## MoTeSe [Pnnm]
r²SCAN+rVV10 results
formation enthalpy: -0.52 eV atom⁻¹

## BaNi$_{4}$O$_{8}$ [P$\bar{3}$m1, trigonal]
r²SCAN+U results
formation enthalpy: -1.22 eV atom⁻¹